Simulation summary

Task: estimate the vdW-DF3-opt1 result for GaKSe2 (I-42d, tetragonal).
Answer: reciprocal of the direction-averaged inverse hole effective mass 0.497 mₑ

Q: What does PBEsol give for AgGdOSe (P4/nmm, tetragonal)?
A: The reciprocal of the direction-averaged inverse hole effective mass is 0.392 mₑ and the maximum spin magnetic moment on a single atom is 6.770 Bohr magnetons.

Task: estimate the MACE-MPA-0 (machine-learned potential) result for RuPt8 (I4/mmm).
Answer: frequency of the lowest Γ-point optical mode (negative values denote imaginary frequencies) 85.44 1/cm

Q: What does rSCAN give for Au3Mn2 (I4/mmm, tetragonal)?
A: The mean density of states in a window of roughly ±0.2 eV centred on E_F is 0.360 states/eV per atom, the spin polarization near the Fermi level is -20.95 % and the maximum spin magnetic moment on a single atom is 4.143 Bohr magnetons.

Task: estimate the MACE-MPA-0 (machine-learned potential) result for La2NiAl4Si2 (I4/mmm).
Answer: frequency of the lowest Γ-point optical mode (negative values denote imaginary frequencies) 68.43 1/cm

Task: estimate the HISS result for Ga3Ti2Zn (Cmmm, orthorhombic).
Answer: calculated bandgap energy 0.00 eV

Q: What does PBEsol give for OPdS2Sr (Cmcm, orthorhombic) (lattice fixed to that of SrNiS2O)?
A: The mean density of states in a window of roughly ±0.2 eV centred on E_F is 0.446 states/eV per atom.

Q: What does PBEsol give for FeIr3 (Pm-3m, cubic) (uniaxial [001] strain of -0.8%)?
A: The mean atomic volume is 13.3 A^3/atom.

Task: estimate the PET-MAD-S 1.6 (machine-learned potential) result for BaSrGa2 (C2).
Answer: shear modulus (VRH average) 11.41 GPa, Hill-averaged Young's modulus 29.35 GPa, Γ-point frequency of the computational cell's topmost phonon branch 216.1 1/cm, E − E(Cmcm ordering) 9.175 meV atom⁻¹, Hill-averaged Poisson ratio 0.286 and speed of sound (longitudinal, polycrystalline) 3.029 km s⁻¹

Q: What does PBEsol give for GaNiPd2 (P4/mmm, tetragonal)?
A: The bulk elastic modulus is 189 GPa.

Q: What does MACE-MPA-0 (machine-learned potential) give for FeCo2Al3 (I4/mmm) (I4/mmm order with 67% unlike pairs)?
A: The mean atomic volume is 11.6 A^3/atom.

Q: What does RPA@PBEsol give for CdFe2Si (P4/mmm, tetragonal) (remark: doubtful: it includes the strain energy of another functional's geometry)?
A: The E_f is 0.06 eV atom⁻¹.